Q: What does DFT-PBEsol give for an unsupported Ø 0.96 nm nanowire with [100] axial orientation, made of cobalt aluminide (Pm-3m) (18-atom Al9Co9 repeat unit)?
A: The density of states at the Fermi level is 0.595 states/(eV atom).